Calculated properties

- gaseous MnH(CO)4⁺, quartet, cation of: tetracarbonylhydridomanganese: r2SCAN-D4//ωB97X-D3(BJ) (remark: a ground state's spin is unsure) sextet–quartet electronic energy gap, E(sextet) − E(quartet) 0.97 eV, E$_{elec}$(S = 1/2) − E$_{elec}$(S = 3/2) -0.24 eV